Crystal; Symmetry; System; Method; Workfunction [eV]
LaSnBi; Cmcm; (150) surface plane; r2SCAN; 3.83
Mo3Mn3B8; Pmm2; (110) surface; r2SCAN; 4.67
CaNiGa2; Cmcm; (041) surface plane, non-spin-polarized; r2SCAN; 3.53
B2 FeCo; -; (210) surface plane; r2SCAN; 4.33